{"formula": "CaNi2Ga", "sg": "R-3m", "xc": "r²SCAN", "permittivity at 633 nm (ε1)": -1.6, "permittivity at 633 nm (ε2)": 11}